DFT results

tetragonal GdLaPd₂Sb₄ [P4mm, no. 99] by DFT (PBE) -> volume per atom 25 Å3/atom
rhombohedral Li₅NCl₂ [R3̄m, no. 166] by r²SCAN+D3(BJ) -> volume per atom 13 Å3/atom